Crystal & Space group & System & Theory & Remark & Result \\
\hline
wurtzite GaN with Sr on 25% of the cation sites and Si on 25% of the cation sites & - & stress-free, one quasi-random Ga24Sr12Si12N48 cell, uniform polarization reversal through the layered hexagonal structure & PBEsol & not checked against measurements & ferroelectric switching barrier 328.3 meV per formula unit; ΔE between final and initial polarization states, E_final − E_initial, with dopants kept on their original sites 14.6 meV per formula unit; half of the polarisation reversal 2P_s along the c-axis 119.2 μC/cm2 \\
amorphous In-Zn mixed oxide with a molar In-to-Zn ratio of 2:1 & - & O atom (bonded to 3 In at 2.07 to 2.16 Å), quenched structure 8, no defects & r²SCAN with semicore states & such values missed their lab check; a learned potential made the glass & ¹⁷O C_Q 3.80 MHz \\
Si3H8/NbSi2(10-12) (Si termination, CH3O precoverage 7.8 nm⁻²) & - & surface cell area 1.53 nm² & RPBE//rev-vdW-DF2 & the same calculation in rev-vdW-DF2 missed its lab check on clean surfaces; the surface itself rearranges; an adsorbed state may be short-lived; it may split as it lands & adsorption energy (negative values indicate binding) 0.21 eV \\
monoclinic hafnia & P21/c & tungsten substitutional on hafnium complexed with interstitial hydrogen, total magnetization (μB): 2 for q = +1, 1 for q = 0, metastable minimum for q = +1 & HSE06 & - & charge-state transition level (+/0) referenced to the VBM 3.44 eV; charge-state transition level (+/0) under the CBM 2.28 eV \\
adsorbate-free Mo (110) facet & - & C atom (bonded to 3 H and C; one of 4 alike) of intact adsorbed Zr(NEtMe)4, θ = 0.65 nm⁻² & r²SCAN ΔSCF on r²SCAN+rVV10 geometries & not checked against measurements; a charge-transfer final state, so the main line may lie higher & core-level C 1s binding-energy shift (relative to C bonded to 3 H and C in gaseous Zr(NEtMe)4, after adding the adsorbate-free surface's work function) -0.01 eV; final-state (screening) part of the C 1s shift (relative to C bonded to 3 H and C in gaseous Zr(NEtMe)4, after adding the adsorbate-free surface's work function) -1.70 eV \\
hydroxylated (001) surface of monoclinic ZrO2 with 7.5 bridging OH groups per nm² & - & band of the rock of CH3 bonded to Si (mixed with the antisymmetric Si-C stretch of CH3 bonded to Si; the 2nd highest in wavenumber of 3 such; 2 modes per cell) at the reacting site after the step O-H* + SiMe3(NMe2) → O-SiMe3* + HNMe2, cell area 1.1 nm² & r²SCAN+rVV10 & such values missed their lab check in r2SCAN+rVV10; the product may have lower forms & ν̃_harm of the band's lowest-wavenumber component 750 cm^-1; harmonic vibrational frequency of the band's highest mode 767 cm^-1 \\
TiSi & Pnma & dissolved Be, rich limits set by the pure elements or spontaneous vacancies, ignoring other compounds & PBEsol on r²SCAN geometries & the same calculation in r2SCAN missed its lab check & Ti-rich equilibrium activation enthalpy of diffusion via V_Si, with its most stable site as the zero of energy 4.08 eV; Si-rich equilibrium activation enthalpy of diffusion via V_Si, with its most stable site as the zero of energy 5.79 eV \\
(111)-oriented bixbyite In2O3 with a bare surface & - & surface O atom (bonded to In, and to W of the adsorbate; 1.0 Å above the adsorbate-free surface's top heavy atom) beside reacted WF6 (split into F5W (on In and O) and F (on In)), θ = 0.56 nm⁻² & PBEsol ΔSCF on r²SCAN+rVV10 geometries & its lab check passed, but had no case like this; other products may be lower; less sure, as electrons probably drifted into a level that the hole pulls down & EB(O 1s) (adsorbate-free surface E_vac = 0, calibrated to one experimental line) 537.02 eV; oxygen 1s core-electron binding energy shift (ΔCEBE) from the same level in the substrate 1.92 eV \\
Ge–Ge bond scission in Ge(OH)3-GeH3 (Ge cluster model) by aqueous OH⁻ in the presence of N(CH3)4⁺ & - & 3 extra explicit H2O, [preassociated etchant] = 1 M, associative mechanism & r²SCAN-D4/SMD//B3LYP-D4 & this method missed its lab check & G(product complex) − G(separated reactants) at 25 °C -6.1 kJ mol⁻¹ \\
Si–H bond cleavage in SiH3-H via acid hydrolysis with H3O⁺ in water & - & with 3 extra water molecules treated explicitly, 1 mol L⁻¹ etchant, direct pathway involving no adduct & DLPNO-CCSD(T)/CBS//B3LYP-D4 plus ωB97M-V/SMD solvation & this method missed its lab check; the change with temperature is unreliable; probably too high, as the hydronium must stay beside the bond & log10 of the Eyring rate constant per bond (s⁻¹) at 80 °C and 1 M etchant -8.9; log10 of the Eyring rate constant per bond (s⁻¹) at 160 °C and 1 M etchant -6.3 \\
adsorbate-free Rh (111) facet & - & Zn atom (bonded to 3 Rh of the surface) of the adsorbed product of the step ZnEt* → Zn* + Et* (earlier: ZnEt2 dissociates at its bond to Et), θ = 1.01 nm⁻² & PBEsol ΔSCF on r²SCAN+rVV10 geometries & its lab check passed, but had no case like this; its calibration, in a metal, may not carry over; the product may have lower forms & Zn 2p3/2 BE (vs. EF, one-point calibration to experiment) 1021.05 eV \\
α-cristobalite SiO2(101) with 4.9 single silanols per nm² & - & reaction O-WF5* + Me2NNH2 → O-WF4(NHNMe2)* + HF (co-reactant's ligand exchange; following O-H* + WF6 → O-WF5* + HF; the grafted W is bonded to one O of the surface), 1.63 nm² cell & HSE06-D3(BJ)//r²SCAN+rVV10 & not checked against measurements & energy of adsorption of the unreacted species (exothermic taken as negative) -1.15 eV; reaction energy from separated reactants to separated products -0.24 eV; energy of the adsorbed products relative to the separated reactants, prior to desorption -0.73 eV; desorption energy of the gas-phase product 0.48 eV \\
Y/Mo co-doped tetragonal HfO2 (P42/nmc) with 12.5% Y and 6.25% Mo on the cation sites & - & cell and ions relaxed to zero stress, single Hf26Y4Mo2O64 SQS cell & r²SCAN+rVV10 & this method missed its lab check; the tetragonal cell is distorted, and is tetragonal only on average & mean static k value at fixed strain 29.1; lowest principal static dielectric constant at constant strain 23.5; intermediate principal static dielectric constant at constant strain 30.1; ε_max^S (static, largest principal value) 33.6 \\
amorphous Ga-Zn oxide (Ga:Zn = 2:1) & - & O atom (bonded to 3 Ga; 3.11 Å from the defect) at an O vacancy (charge +2; the missing O was bonded to 2 Ga and 1 Zn; nearest metals Zn at 2.4 Å, Ga at 2.5 Å, Ga at 2.8 Å, Ga at 2.9 Å and Zn at 3.3 Å) & LAK on r²SCAN geometries & such values missed their lab check; a learned potential made the glass; the sign means little, as η is near 1 & ¹⁷O C_Q 3.88 MHz \\
freestanding (001)-oriented Hf0.5Zr0.5O2 thin film 6 cation layers thick, cut from the ferroelectric orthorhombic Pca2_1 phase & - & P ∥ c, alternating Hf/Zr planes, 1 × (NH2⁻ on the P+ face, H⁺ on the P− face) adsorbed per 26 Å² & PBEsol on r²SCAN+rVV10 geometries & not checked against measurements; rough, as the bare film leaves this phase & formation energy per pair of surface charges from the clean film and NH3 (negative when energetically favoured) -0.169 eV \\
GaAs (gallium(III) arsenide) & F-43m & Zn_i at the Ga-terminated core of the Lomer dislocation, Burgers vector 1/2⟨110⟩, line along ⟨110⟩, glide plane (001), core structure: 5/7 ring, one defect per 16.0 Å of line & HSE06 on r²SCAN geometries & the same calculation in r2SCAN missed its lab check in Si; may be much too strong, as the cell's other dislocations add to the shear; includes the potential of a charged line, which depends on the cell; the crystal between the cell's cores is strongly sheared & Eb to the dislocation (q = +2, Eb > 0 attractive) 1.44 eV \\